Computed values

We ran r²SCAN on monoclinic Cu2HgSiSeS3 in Cm and found that its formation enthalpy is -0.46 eV/atom.